When a neutral Te atom on Si's site in H-covered Si(110) (1.25 nm² cell) is calculated with r²SCAN+rVV10, the mean length of the Te atom's bonds to the host (in the top atomic layer) is 2.70 Å, the mean length of the Te atom's bonds to the host (in the third atomic layer) is 2.69 Å, the mean length of the Te atom's bonds to the host (in the fourth atomic layer) is 2.68 Å, the mean length of the Te atom's bonds to the host (in the sixth atomic layer) is 2.68 Å and the mean length of the Te atom's bonds to the host (in the top atomic layer, without that site's H) is 2.61 Å.